Computed values

Zn3SnTe4 (#123) was studied in DFT-r2SCAN, where its volume equals 25.7 Å³/atom.